{"formula": "amorphous InGaZnO4 of low density (5.53 g/cm³)", "case": "O atom (bonded to 1 In, 1 Ga and 1 Zn; 2.67 Å from the defect) at an O vacancy (charge 0; the missing O was bonded to 1 In, 1 Ga and 2 Zn; nearest metals Ga at 1.6 Å, Zn at 1.8 Å, In at 2.2 Å, Zn at 2.6 Å and Ga at 3.5 Å)", "xc": "DFT-r2SCAN", "remark": "such values missed their lab check; a learned potential made the glass; the sign means little, as η is near 1", "C_Q(¹⁷O) [MHz]": 5.64, "EFG tensor asymmetry": 0.98}
{"formula": "amorphous Ga2O3", "case": "O atom (bonded to 3 Ga; 3.33 Å from the defect) at interstitial H (charge -1; as a hydroxyl; nearest metals Ga at 2.4 Å, Ga at 2.7 Å, Ga at 3.6 Å, Ga at 3.7 Å and Ga at 3.7 Å)", "xc": "LAK on r2SCAN geometries", "remark": "such values missed their lab check; a learned potential made the glass; metals trap two of the electrons, and in HSE06 such forms are almost never as stable as charge +1; the sign means little, as η is near 1", "C_Q(¹⁷O) [MHz]": 4.26}
{"formula": "amorphous oxide with a metal composition of In:Ga:Zn = 1:4:1", "case": "O atom (bonded to 2 In and 1 Ga; 3.64 Å from the defect) at an O vacancy (charge 0; the missing O was bonded to 1 In and 1 Ga; nearest metals Ga at 1.6 Å, In at 1.7 Å, Ga at 2.8 Å, Zn at 3.0 Å and Ga at 3.7 Å)", "xc": "HSE06 on r2SCAN geometries", "remark": "such values missed their lab check; a learned potential made the glass", "C_Q(¹⁷O) [MHz]": 5.46}
{"formula": "a-Ga-Zn-O (cation ratio Ga:Zn = 1:1)", "case": "O atom (bonded to 1 Ga and 3 Zn; 2.82 Å from the defect) at interstitial H (charge -1; as H on metal; nearest metals Ga at 1.6 Å, Zn at 2.4 Å, Ga at 3.0 Å, Ga at 3.2 Å and Zn at 3.3 Å)", "xc": "HSE06 on r2SCAN geometries", "remark": "such values missed their lab check; a learned potential made the glass; usually not the lowest form at this charge", "C_Q(¹⁷O) [MHz]": 3.05}
{"formula": "amorphous In-Ga-Zn oxide (In:Ga:Zn = 2:1:1)", "case": "O atom (bonded to 2 In, 1 Ga and 1 Zn; 2.88 Å from the defect) at interstitial H (charge +1; as a hydroxyl; nearest metals In at 2.5 Å, Ga at 2.7 Å, In at 2.7 Å, In at 2.8 Å and In at 3.1 Å)", "xc": "DFT-r2SCAN", "remark": "such values missed their lab check; a learned potential made the glass", "C_Q(¹⁷O) [MHz]": -0.92, "EFG tensor asymmetry": 0.64}
{"formula": "amorphous oxide with a metal composition of In:Ga:Zn = 5:1:6", "case": "O atom (bonded to 1 Ga and 2 Zn; 3.29 Å from the defect) at interstitial H (charge +1; as a hydroxyl; nearest metals Zn at 2.4 Å, Zn at 2.5 Å, In at 2.5 Å, Zn at 2.5 Å and Ga at 2.6 Å)", "xc": "LAK on r2SCAN geometries", "remark": "such values missed their lab check; a learned potential made the glass", "C_Q(¹⁷O) [MHz]": 3.40}
{"formula": "amorphous In-Ga-Zn oxide (In:Ga:Zn = 2:3:1)", "case": "O atom (bonded to 1 In and 2 Ga; 3.37 Å from the defect) at an O vacancy (charge +2; the missing O was bonded to 2 Ga and 1 Zn; nearest metals Zn at 1.6 Å, Ga at 2.4 Å, Ga at 2.7 Å, Zn at 3.5 Å and Ga at 3.5 Å)", "xc": "HSE06 on r2SCAN geometries", "remark": "such values missed their lab check; a learned potential made the glass", "C_Q(¹⁷O) [MHz]": 4.48}
{"formula": "amorphous oxide with a metal composition of In:Ga:Zn = 1:2:1", "case": "O atom (bonded to 1 In, 1 Ga and 1 Zn; 3.82 Å from the defect) at interstitial H (charge +1; as a hydroxyl; nearest metals Zn at 2.4 Å, Zn at 2.5 Å, Zn at 2.7 Å, Ga at 3.1 Å and Ga at 3.1 Å)", "xc": "LAK on r2SCAN geometries", "remark": "such values missed their lab check; a learned potential made the glass", "C_Q(¹⁷O) [MHz]": 4.38}
{"formula": "a-In-Ga-O (cation ratio In:Ga = 1:5)", "case": "O atom (bonded to 3 Ga; 2.70 Å from the defect) at an O vacancy holding one H (charge +1; as H on metal; the missing O was bonded to 3 Ga; nearest metals Ga at 1.8 Å, Ga at 1.8 Å, Ga at 2.2 Å, Ga at 3.5 Å and Ga at 3.9 Å)", "xc": "HSE06 on r2SCAN geometries", "remark": "such values missed their lab check; a learned potential made the glass", "C_Q(¹⁷O) [MHz]": 5.32}
{"formula": "amorphous oxide with a metal composition of In:Ga:Zn = 10:1:1", "case": "O atom (bonded to 2 In and 2 Zn; 3.38 Å from the defect) at an O vacancy (charge 0; the missing O was bonded to 2 In and 1 Zn; nearest metals In at 1.7 Å, In at 1.9 Å, Zn at 2.1 Å, In at 3.4 Å and In at 3.5 Å)", "xc": "LAK on r2SCAN geometries", "remark": "such values missed their lab check; a learned potential made the glass; it may ionize in a larger cell", "C_Q(¹⁷O) [MHz]": 1.29}
{"formula": "a-Ga-Zn-O (cation ratio Ga:Zn = 2:1)", "case": "O atom (bonded to 2 Ga and 1 Zn; 2.91 Å from the defect) (the lower in coupling of 2 such) at an O vacancy (charge 0; the missing O was bonded to 3 Ga; nearest metals Ga at 1.6 Å, Ga at 1.7 Å, Ga at 2.4 Å, Ga at 2.8 Å and Zn at 3.1 Å)", "xc": "DFT-r2SCAN", "remark": "such values missed their lab check; a learned potential made the glass; includes a lasting rearrangement of the glass", "C_Q(¹⁷O) [MHz]": 4.92, "EFG tensor asymmetry": 0.84}
{"formula": "amorphous oxide with a metal composition of In:Ga:Zn = 2:1:2", "case": "O atom (bonded to 4 Zn; 3.86 Å from the defect) at interstitial H (charge -1; as a hydroxyl; nearest metals Zn at 2.4 Å, In at 2.5 Å, Zn at 2.7 Å, Zn at 2.7 Å and In at 2.9 Å)", "xc": "LAK on r2SCAN geometries", "remark": "such values missed their lab check; a learned potential made the glass; metals trap two of the electrons, and in HSE06 such forms are almost never as stable as charge +1; includes a lasting rearrangement of the glass", "C_Q(¹⁷O) [MHz]": 2.81}
{"formula": "glassy In2O3", "case": "O atom (bonded to 4 In; 3.42 Å from the defect) at interstitial H (charge -1; as a hydroxyl; nearest metals In at 2.6 Å, In at 2.7 Å, In at 3.0 Å, In at 3.2 Å and In at 3.2 Å)", "xc": "LAK on r2SCAN geometries", "remark": "such values missed their lab check; a learned potential made the glass; it may ionize in a larger cell; metals trap two of the electrons, and in HSE06 such forms are almost never as stable as charge +1; includes a lasting rearrangement of the glass", "C_Q(¹⁷O) [MHz]": 1.77}
{"formula": "a-In-Ga-O (cation ratio In:Ga = 1:1)", "case": "O atom (bonded to 3 In and 1 Ga at 2.08 to 2.16 Å), melt-quench model no. 2, without defects", "xc": "HSE06 on r2SCAN geometries", "remark": "such values missed their lab check; a learned potential made the glass", "C_Q(¹⁷O) [MHz]": 2.29}
{"formula": "amorphous In-Zn oxide (In:Zn = 5:1)", "case": "O atom (bonded to 3 In and 1 Zn; 3.17 Å from the defect) at an O vacancy holding one H (charge +1; as H on metal; the missing O was bonded to 3 In; nearest metals In at 2.1 Å, In at 2.3 Å, In at 2.5 Å, In at 3.1 Å and In at 3.2 Å)", "xc": "HSE06 on r2SCAN geometries", "remark": "such values missed their lab check; a learned potential made the glass", "C_Q(¹⁷O) [MHz]": 1.35}
{"formula": "amorphous oxide with a metal composition of In:Ga:Zn = 2:2:1", "case": "O atom (bonded to 3 In and 1 Zn at 2.09 to 2.19 Å), melt-quench model no. 6, without defects", "xc": "DFT-r2SCAN", "remark": "such values missed their lab check; a learned potential made the glass", "C_Q(¹⁷O) [MHz]": 2.28, "EFG tensor asymmetry": 0.48}
{"formula": "amorphous oxide with a metal composition of In:Ga:Zn = 3:1:2", "case": "O atom (of a hydroxyl; neighbours Zn at 1.99 Å (which has 5 O), In at 2.21 Å (6 O), In at 2.45 Å (6 O); H at 0.967 Å; 0.97 Å from the defect) at interstitial H (charge +1; as a hydroxyl; nearest metals Zn at 2.5 Å, Ga at 2.5 Å, In at 2.6 Å, In at 2.8 Å and In at 2.9 Å)", "xc": "DFT-r2SCAN", "remark": "such values missed their lab check; a learned potential made the glass", "C_Q(¹⁷O) [MHz]": -6.60, "EFG tensor asymmetry": 0.41}
{"formula": "amorphous oxide with a metal composition of In:Ga:Zn = 1:1:4", "case": "O atom (bonded to 2 In and 2 Zn at 1.96 to 2.20 Å), melt-quench model no. 4, without defects", "xc": "HSE06 on r2SCAN geometries", "remark": "such values missed their lab check; a learned potential made the glass; the sign means little, as η is near 1", "C_Q(¹⁷O) [MHz]": -2.62}
{"formula": "a-In-Zn-O (cation ratio In:Zn = 1:1)", "case": "O atom (bonded to 3 In and 1 Zn at 1.93 to 2.27 Å), melt-quench model no. 3, without defects", "xc": "r2SCAN with semicore states", "remark": "such values missed their lab check; a learned potential made the glass", "C_Q(¹⁷O) [MHz]": 2.08}
{"formula": "a-Ga-Zn-O (cation ratio Ga:Zn = 5:1)", "case": "O atom (bonded to 2 Ga and 1 Zn; 2.64 Å from the defect) at interstitial H (charge -1; as H on metal; nearest metals Zn at 1.7 Å, Ga at 1.7 Å, Zn at 3.1 Å, Ga at 3.2 Å and Zn at 3.2 Å)", "xc": "DFT-r2SCAN", "remark": "such values missed their lab check; a learned potential made the glass; usually not the lowest form at this charge; includes a lasting rearrangement of the glass", "C_Q(¹⁷O) [MHz]": 6.03, "EFG tensor asymmetry": 0.67}
{"formula": "amorphous oxide with a metal composition of In:Ga:Zn = 4:2:3", "case": "O atom (bonded to 1 In and 2 Ga at 1.88 to 2.18 Å), melt-quench model no. 2, without defects", "xc": "DFT-r2SCAN", "remark": "such values missed their lab check; a learned potential made the glass", "C_Q(¹⁷O) [MHz]": 5.40, "EFG tensor asymmetry": 0.27}
{"formula": "amorphous In-Ga-Zn oxide (In:Ga:Zn = 1:3:2)", "case": "O atom (bonded to 3 Ga; 3.31 Å from the defect) at an O vacancy holding one H (charge +1; as H on metal; the missing O was bonded to 2 Ga and 1 Zn; nearest metals Ga at 1.7 Å, Zn at 1.9 Å, Ga at 2.1 Å, Ga at 2.9 Å and In at 3.5 Å)", "xc": "DFT-r2SCAN", "remark": "such values missed their lab check; a learned potential made the glass", "C_Q(¹⁷O) [MHz]": 6.21, "EFG tensor asymmetry": 0.64}
{"formula": "amorphous oxide with a metal composition of In:Ga:Zn = 1:3:6", "case": "O atom (bonded to 1 Ga and 2 Zn; 2.56 Å from the defect) at interstitial H (charge +1; as a hydroxyl; nearest metals Ga at 2.4 Å, Zn at 2.4 Å, Zn at 2.6 Å, Ga at 3.2 Å and Zn at 3.4 Å)", "xc": "HSE06 on r2SCAN geometries", "remark": "such values missed their lab check; a learned potential made the glass", "C_Q(¹⁷O) [MHz]": 5.53}
{"formula": "amorphous In-Ga-Zn oxide (In:Ga:Zn = 5:1:3)", "case": "O atom (bonded to 1 In, 1 Ga and 2 Zn; 3.48 Å from the defect) at interstitial H (charge +1; as a hydroxyl; nearest metals In at 2.5 Å, In at 2.7 Å, Zn at 2.8 Å, In at 2.9 Å and In at 3.0 Å)", "xc": "LAK on r2SCAN geometries", "remark": "such values missed their lab check; a learned potential made the glass; the sign means little, as η is near 1", "C_Q(¹⁷O) [MHz]": -2.05}